Formula; Space group; System; Method; Q_Bader(Sr), q = 0 [e]; Q_Bader(Sr), q = -1 [e]; Q_Bader(Sr), q = -2 [e]
molybdenite (molybdenum disulfide); P6_3/mmc; Sr dopant on a Mo site (Sr_Mo); r2SCAN+rVV10; 1.30; 1.28; 1.26